First-principles data

Within r²SCAN+rVV10, the mercury tin arsenide HgSn$_{2}$As$_{2}$ (space group R$\bar{3}$m, no. 166) is found to have a mean interband ε″ (800–2500 nm) of 19. Within r²SCAN, Hf3Ir2Sn3 (space group P-62m) is found to have a mean interband ε″ (800–2500 nm) of 41. the strontium copper tin antimonide Sr$_{2}$Cu$_{4}$SnSb$_{3}$ (space group P$\bar{4}$m2, no. 115) was studied in r²SCAN, where its mean interband ε″ (800–2500 nm) equals 23. the Sr-La-Pd-Au compound SrLaPdAu (space group Amm2, no. 38) was studied in r²SCAN, where its mean interband ε″ (800–2500 nm) equals 26. the Zn-Ga-Al compound Zn$_{6}$Ga$_{12}$Al (space group R$\bar{3}$, no. 148) was studied in r²SCAN, where its mean interband ε″ (800–2500 nm) equals 109. Within r²SCAN, the Y-Sc-Mg compound YSc$_{3}$Mg$_{4}$ (space group P4/mmm, no. 123) is found to have a mean interband ε″ (800–2500 nm) of 21. Within r²SCAN, MgHf3 (space group I4/mmm) is found to have a mean interband ε″ (800–2500 nm) of 50. the scandium zirconium platinum oxide Sc$_{2}$ZrPtO (space group P4/mmm, no. 123) was studied in r²SCAN, where its mean interband ε″ (800–2500 nm) equals 24. Within r²SCAN, the Ta-Mn-Ru compound Ta$_{4}$Mn$_{3}$Ru (space group Pmmm, no. 47) is found to have a mean interband ε″ (800–2500 nm) of 20. Within r²SCAN, the hafnium tungsten boride HfWB$_{2}$ (space group Amm2, no. 38) is found to have a mean interband ε″ (800–2500 nm) of 39. Within r²SCAN, the Mo-Pd-Pt compound Mo$_{2}$Pd$_{3}$Pt$_{2}$ (space group C2/m, no. 12) is found to have a mean interband ε″ (800–2500 nm) of 73. Within r²SCAN, Ca2Pd3Al9 (space group Cmcm) is found to have a mean interband ε″ (800–2500 nm) of 21. the Ca-Ga-Al compound Ca$_{2}$Ga$_{3}$Al$_{5}$ (space group P$\bar{4}$m2, no. 115) was studied in r²SCAN, where its mean interband ε″ (800–2500 nm) equals 20. Within r²SCAN, the Zr-Pd-Pt compound Zr$_{2}$Pd$_{3}$Pt$_{4}$ (space group C2/m, no. 12) is found to have a mean interband ε″ (800–2500 nm) of 40. the holmium iridium germanide Ho$_{3}$Ir$_{2}$Ge$_{3}$ (space group Cmcm, no. 63) was studied in r²SCAN, where its mean interband ε″ (800–2500 nm) equals 27. Within r²SCAN, the Ce-Ru-Al compound Ce$_{3}$Ru$_{4}$Al$_{12}$ (space group P6$_{3}$/mmc, no. 194) is found to have a mean interband ε″ (800–2500 nm) of 33. Within r²SCAN, the La-Mg-Pd-Sn compound LaMg$_{2}$Pd$_{2}$Sn$_{2}$ (space group R$\bar{3}$m, no. 166) is found to have a mean interband ε″ (800–2500 nm) of 26. the Ti-In-Ga compound Ti$_{2}$InGa (space group P4/mmm, no. 123) was studied in r²SCAN, where its mean interband ε″ (800–2500 nm) equals 21. MoPt$_{2}$Ge$_{2}$Si (space group Pmc2$_{1}$, no. 26) was studied in r²SCAN, where its mean interband ε″ (800–2500 nm) equals 14. the Zr-Nb-Ru compound ZrNb$_{2}$Ru$_{3}$ (space group Cmmm, no. 65) was studied in r²SCAN, where its mean interband ε″ (800–2500 nm) equals 37. Y3Rh4 (space group R-3) was studied in r²SCAN, where its mean interband ε″ (800–2500 nm) equals 42. the Hf-Co-Zn compound Hf$_{4}$CoZn$_{3}$ (space group P4/mmm, no. 123) was studied in r²SCAN, where its mean interband ε″ (800–2500 nm) equals 28. Within r²SCAN+rVV10, Pt$_{2}$PTe$_{2}$ (space group P6$_{3}$/mmc, no. 194) is found to have a mean interband ε″ (800–2500 nm) of 48. the Rb-Au-Ga compound RbAu$_{4}$Ga$_{4}$ (space group I4/m, no. 87) was studied in r²SCAN, where its mean interband ε″ (800–2500 nm) equals 25.